* an O vacancy with added H and F near the interface of amorphous SiO2 on amorphous InGaZnO4, 1.2 Å into the amorphous InGaZnO4 from interface 2: HISS (remark: one site in one model; one charge is only metastable; the glass itself may hold the carrier; the same calculation in HSE06 missed its lab check) Et − Ev (+2/+1), a-InGaZnO₄ 4.27 eV